Calculations on AlCuHg₂Te₄ (Pmn2₁) ([100] axis strained uniaxially by -3%) with mBJ yield a 50th-percentile optical transition energy of 3.815 eV.

With HSE06+BSE, we obtain for As₂Ca₂CsK (P4mm) a 50th-percentile optical transition energy of 3.565 eV.

Calculations on AsB₄BiSb₂ (Amm2) (biaxial ε∥ = +0.8%, (001) plane) with LAK yield a 50th-percentile optical transition energy of 5.121 eV.

With HSE06+BSE, we obtain for zinc-blende MgSe (biaxial ε∥ = +3%, (001) plane) a 50th-percentile optical transition energy of 5.235 eV.

Calculations on AlBiSe (Pnma) with LAK yield a 50th-percentile optical transition energy of 3.922 eV.

Calculations on cinnabar CdTe with WC yield a 50th-percentile optical transition energy of 3.176 eV.

Calculations on AgInTe₂ (Pna2₁) with evGW0@r²SCAN yield a 50th-percentile optical transition energy of 4.056 eV.

With r²SCAN+D3(BJ), we obtain for Cl₃Y (Pmmn) a 50th-percentile optical transition energy of 9.049 eV.

With r²SCAN+D3(BJ), we obtain for S₄SeTi (P2/m) a 50th-percentile optical transition energy of 2.341 eV.

Calculations on CuNbO₃ (P2₁/c) (biaxial ε∥ = +0.8%, (100) plane) with DFT (PBEsol) yield a 50th-percentile optical transition energy of 3.107 eV, an E_strain of 0.609 meV atom⁻¹ and an average of the two in-plane principal stresses (tension taken as positive) of 1.112 GPa.

Calculations on alpha-PbO2-type O₂Sn ([001] axis strained uniaxially by +1.2%) with TASK yield a 50th-percentile optical transition energy of 11.23 eV.

Calculations on MgO₆Ta₂ (C2/m) (fixed MgV₂O₆ cell) with DFT (PBEsol) yield a 50th-percentile optical transition energy of 8.432 eV.

Calculations on W2MoS2Se2Te2 (P3m1) (-1.5% biaxial strain in the (0001) plane) with r²SCAN+D3(BJ) yield a 50th-percentile optical transition energy of 3.803 eV, an E_strain of 7.365 meV atom⁻¹ and an average of the two in-plane principal stresses (tension taken as positive) of -3.617 GPa.

Calculations on Ag₂GaGeInO₆ (C2) with LAK yield a 50th-percentile optical transition energy of 8.167 eV.

Calculations on O₈Pd₂PtZn₂ (C2/m) with DFT (PBEsol) yield a 50th-percentile optical transition energy of 3.600 eV.

Calculations on AgO₂Sb (Pma2) with r²SCAN+rVV10 yield a 50th-percentile optical transition energy of 5.262 eV.

Calculations on BiCl₆MgRb (P312) with SCAN yield a 50th-percentile optical transition energy of 8.666 eV.

Calculations on CuAu-ordered CuInS₂ (biaxial ε∥ = -0.8%, (001) plane) with r2SCAN meta-GGA yield a 50th-percentile optical transition energy of 4.605 eV, an E_strain of 0.776 meV atom⁻¹ and an average of the two in-plane principal stresses (tension taken as positive) of -0.668 GPa.

With r2SCAN meta-GGA, we obtain for Al₂As₃In₄Sb₃ (P-4m2) a 50th-percentile optical transition energy of 3.730 eV.

With mBJ, we obtain for double perovskite AlO₆Sr₂Ta a 50th-percentile optical transition energy of 10.75 eV.

Calculations on FeH₆Mg₂ (Fm-3m) with DFT (PBEsol) yield a 50th-percentile optical transition energy of 6.546 eV.

Calculations on Hf₂O₉PbSr₃ (P-3m1) with DFT (PBEsol) yield a 50th-percentile optical transition energy of 7.547 eV and a hole effective mass mh* harmonically averaged over directions of 1.205 m_0.

With LAK, we obtain for Ge₂HgMgP₄ (I-4) ([001] axis strained uniaxially by -2.4%) a 50th-percentile optical transition energy of 4.499 eV.

Calculations on ClPSe (P2₁/m) (fixed AsSeCl cell) with r²SCAN+D3(BJ) yield a 50th-percentile optical transition energy of 4.053 eV.